Calculated properties

formula; symmetry; system; functional; remark; result
Sr2V2O7; C2/m; self-trapped hole; r2SCAN; -; "EST 0.58 eV; trap level above the valence band edge 1.76 eV; lattice distortion energy 1.18 eV"
manganese(III) sulfide(10-11) surface; R-3; half a plane of S termination above half a plane of Mn, half a plane of S and S; r2SCAN; -; change in distance of the outermost S atoms from the slab midplane on relaxation -0.06 Å
Te2O3F3; R-3; -; HSE06; -; calculated band gap energy Eg of the free-standing monolayer 4.30 eV
ZnSnAsP; I212121; Sn antisite on the Zn site; r2SCAN with HSE06 band edges; further charges may be stable; "unpaired-electron count n_unp at a net charge of +2 0.00; unpaired-electron count n_unp at a net charge of +1 1"
skippenite (Bi2TeSe2); -; Te monovacancy, in the growth that favours it most; r2SCAN+rVV10 with HSE06 band edges; -; "E_form at the VBM (q = +2) -0.11 eV; E_form at the VBM (q = +1) 0.74 eV; E_form at the VBM (q = 0) 1.41 eV"
BST50(100) surface; P4/mmm; Ti2O4 termination above BaSrO2, from the bulk band edges; HSE06; -; E_vac − E_VBM 7.49 eV
rooseveltite (bismuth arsenate); -; Si at the As position, in the growth that favours it most; r2SCAN with HSE06 band edges; further charges may be stable; "E_form at the VBM (q = +1) 1.90 eV; E_form at the VBM (q = 0) 1.76 eV; E_form at the VBM (q = -1) 2.77 eV"
K3BAs2; C2/c; Si on B's site; r2SCAN+rVV10 with HSE06 band edges; -; "E_ZPL (hole capture, initial charge -1) 1.28 eV; dFC (hole capture, initial charge state -1) 0.53 eV; average vibrational quantum for hole capture by a center of charge -1 30 meV; lower bound on the Huang–Rhys factor S for hole capture in charge state -1 17.9; classical energy barrier for hole capture by multiphonon emission at charge -1 0.26 eV; emission peak energy for radiative hole capture in charge state -1 0.74 eV"
ErMnNi4; F-43m; dilute limit of Sn doping; r2SCAN; "it replaces Mn; with a chemical potential of -0.41 eV for the replaced atom"; dissolution energy from the elemental solute -0.46 eV
BaZr2F10(11-2) surface; C2/c; F (out of 3 F) termination above 2 F, 2 F (out of 3 F) and F, from the bulk band edges; r2SCAN; -; conduction band minimum below the vacuum level 3.52 eV
tetragonal platinum(II) sulfide; -; N at the S position; r2SCAN with HSE06 band edges; -; "transition level ε(+/0) measured from the VBM 0.14 eV; transition level ε(+/0) measured down from the CBM 1.51 eV; transition level ε(0/-) measured from the VBM 0.57 eV; transition level ε(0/-) measured down from the CBM 1.08 eV"
Ca6RuO8; Fm-3m; (210) surface, ending in O over Ca2RuO2, from the bulk band edges; r2SCAN; -; E_vac − E_VBM 3.08 eV
rutile titanium dioxide; P42/mnm; Li interstitial, in the growth that favours it most; r2SCAN with HSE06 band edges; further charges may be stable; formation energy with the Fermi level at midgap -0.68 eV
m-hafnia; -; complex formed by Sc at the Hf position and Y at the Hf position; HSE06; -; "total magnetization for charge state q = 0 0 μ_B; total magnetization for charge state q = -2 0 μ_B"
zinc pyroarsenate; C2/c; Eu at the Zn position, site 8f at 0.16 0.32 0.17, in the growth that favours it most; r2SCAN with HSE06 band edges; -; "E_form at the VBM (q = +1) -1.44 eV; E_form at the VBM (q = 0) 1.70 eV; E_form at the VBM (q = -1) 6.29 eV"
C4H5N9Zn; P21/c; H monovacancy, site 4e at 0.15 0.63 0.75; HSE06; -; "transition level ε(+/0) measured from the VBM 2.15 eV; transition level ε(+/0) measured down from the CBM 3.47 eV; transition level ε(0/-) measured from the VBM 4.16 eV; transition level ε(0/-) measured down from the CBM 1.47 eV"
KYb(BH4)4(010) surface; C2/c; 2 H termination above 2 H, half a plane of H, 2 B and 2 H; r2SCAN; -; "occupied surface-state energy relative to the VBM 0.46 eV; directionally averaged tensile surface stress 0.1 N/m"
monoclinic zinc tungstate; -; Al at the Zn position, in the growth that favours it most; r2SCAN with HSE06 band edges; further charges may be stable; "E_form at the VBM (q = +1) -2.94 eV; E_form at the VBM (q = 0) 0.97 eV"
SnSiO3; P2/c; (010) surface, ending in Sn2O2 (out of Sn2O6) over 4 O (out of Sn2O6) and 2 Si, from the bulk band edges; HSE06; -; conduction band minimum below the vacuum level 2.75 eV
orthorhombic SiP2; Pbam; interstitial H; r2SCAN+rVV10 with HSE06 band edges; -; full width at half maximum of the emission band at 300 K for hole capture at charge -1 0.33 eV
dicobalt boride; I4/mcm; dilute Ca at the Co position; r2SCAN; -; "E_sol at the solubility limit 4.45 eV; relaxation volume ΔV_rel 11.5 Å³ per solute atom"
CuP10; P-1; -; r2SCAN+rVV10; -; "energy cost of exfoliation per unit area (ΔE_exf) 19.3 meV Å⁻²; exfoliation energy 41 meV per atom; ionisation energy I of the free-standing layer 5.33 eV; E_vac − E_CBM (monolayer) 3.92 eV"
cerium nitride(111) surface; Fm-3m; half a plane of N termination above Ce; r2SCAN; -; surface formation energy 1.70 J/m2
C14H14N12O6Zn; P-1; S at the O position, site 2i at 0.06 0.77 0.06; r2SCAN+rVV10 with HSE06 band edges; -; "transition level ε(+/0) measured from the VBM 0.52 eV; transition level ε(+/0) measured down from the CBM 3.62 eV"
Ca2LaIr; Cmcm; -; r2SCAN+rVV10; -; "energy cost of exfoliation per unit area (ΔE_exf) 68.6 meV Å⁻²; exfoliation energy 326 meV per atom; density of states D(EF) of the free-standing layer 0.76 per eV per atom; work function W of the 2D sheet 2.96 eV; net magnetic moment of the monolayer 0.43 μB per formula unit"
Cu2IrO5(132) surface; C2/c; Cu0.5O (out of Cu2IrO5) termination above Cu1.5IrO4 (out of Cu2IrO5) and Cu2IrO5; r2SCAN; -; magnetic moment within the atomic spheres of the uppermost Cu atoms 0.02 μ_B
AgGaSiS4; I-4; S vacancy, in the growth that favours it most; r2SCAN with HSE06 band edges; -; formation energy with the Fermi level at midgap 1.58 eV
X1-lutetium oxyorthosilicate; -; O monovacancy, site 4e at 0.4 0.7 0.5, in the growth that favours it most; r2SCAN with HSE06 band edges; further charges may be stable; formation energy with the Fermi level at midgap 0.91 eV
zinc-blende ZnS; F-43m; O at the S position, in the growth that favours it most; r2SCAN with HSE06 band edges; -; "E_form at the VBM (q = 0) 0.65 eV; E_form at the VBM (q = -1) 4.16 eV"
YbIn3; Pm-3m; neutral Yb vacancy, Yb-rich; r2SCAN; -; ΔEf 2.24 eV
Tb3CuSnS7; P63; Mg at the Cu position; HSE06; 4f levels left out; "transition level ε(+/-) measured from the VBM 2.11 eV; transition level ε(+/-) measured down from the CBM 0.46 eV"
antipolar orthorhombic zirconium dioxide; -; Li interstitial; r2SCAN with HSE06 band edges; further charges may be stable; full width at half maximum of the emission band at 300 K for hole capture at charge 0 0.56 eV